Calculated properties

When Ge2Mn2O7 (C2/m) is calculated with r²SCAN+U, the electron effective mass is 4.30 m_e.

We ran r²SCAN on Ca2K2O6W (C2/m) and found that its nearest neighbours (W–O) is 1.94 Å, its nearest neighbours (Ca–O) is 2.32 Å and its nearest neighbours (K–O) is 2.68 Å.